ordered NiGe0.5Si0.5 (P21) | SevenNet-0 (machine-learned potential) | E_form -0.32 eV atom⁻¹
InCl (Cmcm) | GGA-PBEsol | E_form -0.82 eV atom⁻¹ [lab value: InCl (cubic, P213): formation enthalpy -186.2 kJ/mol (298 K)]
Mg6SiSn2 (Immm) | TPSS (remark: doubtful: it includes the strain energy of another functional's geometry) | E_form -0.16 eV atom⁻¹
ordered In0.5AlGa0.5O3 (R3) | GGA-PBEsol | E_form -2.43 eV atom⁻¹
ReSTe (R3m) | r²SCAN+rVV10 | E_form -0.08 eV atom⁻¹
ordered Cs2Sb1.5P1.5 (Cm) | DFT-LDA (remark: doubtful: it includes the strain energy of another functional's geometry) | E_form -0.37 eV atom⁻¹
ordered Sb2Se1.5Te1.5 (Pm) | PBE+D3(BJ) | E_form -0.16 eV atom⁻¹
InSbSeTe2 (R3m), sheet, layer count 1 | rev-vdW-DF2 | E_form -0.19 eV atom⁻¹